Computed values

HSEsol+SOC gives trigonal Cd2HgZn3S6 [P3m1, No. 156] (under biaxial strain of -1% in the (10-10) plane) a calculated energy gap of 1.76 eV.
HSE06 hybrid DFT gives K2InBiIBr5 [P1] a calculated energy gap of 2.39 eV.